DFT results

Ga4Te2SeS [Pm] was studied in r2SCAN+D3(BJ), where its direction-averaged hole mass m_h (harmonic mean) equals 0.287 mₑ and its E_mix (ref. Ga2TeS and Ga2TeSe, both P2/m) equals 3.026 meV per atom. The (11-20) facet of In2TeSe [R-3m] (slab thickness = 8.5 Å) was studied in HSE06 (remark: doubtful: it includes the strain energy of another functional's geometry), where its γ_surf equals 0.19 J m⁻². Ag2TeI6 [R-3] was studied in PBEsol+D3, where its V/N equals 32.8 Å³ per atom. HfSc5Ru4Ni2 [I4/mmm] was studied in PBEsol, where its V/N equals 15.8 Å³ per atom.